MnFeAl2 (space group Pmmm, #47) / r2SCAN meta-GGA / density: 5.16 g/cm³ / energy above competing phases: 22 meV/atom / cohesive energy: 4.03 eV/atom / states at Fermi level: 0.40 per eV per atom
Zr3Pt3Sb4 (space group I-43d) / GGA-PBE / density: 10.48 g/cm³ / energy above competing phases: -46 meV/atom / cohesive energy: 5.40 eV/atom